DFT results

1. TiN(100) (clean surface), surface Ti atom (bonded to 5 N, and to Cl of the adsorbate; level with the adsorbate-free surface's top heavy atom) beside reacted SiH3Cl (split into SiH3 (on N and Ti) and Cl (on Ti)), coverage 0.86 per nm²: r²SCAN+rVV10 (remark: other products may be lower) shortest Ti-N bond distance 2.02 Å, distance from Ti to its farthest bonded N neighbor 2.25 Å, Ti–Cl(ads) bond length 2.45 Å